Calculated properties

Compound & Symmetry & Functional & Volume [A^3/atom] \\
\hline
B$_2$K$_4$O$_5$ & C2/c & r2SCAN meta-GGA & 15.2 \\
SiAs2Te4 & R-3m & r²SCAN+rVV10 & 26.8 \\